formula  space group  case  functional  result
lutetium oxyiodide  P4/nmm, #129  -  rev-vdW-DF2  min. optical phonon freq. at Γ (imag. as negative) 50.94 cm^-1
SrAgI<sub>2</sub>Br  C2, #5  at the lattice parameters of BaAgI<sub>2</sub>Br  DD-RSH-CAM  calculated lowest direct bandgap 4.700 eV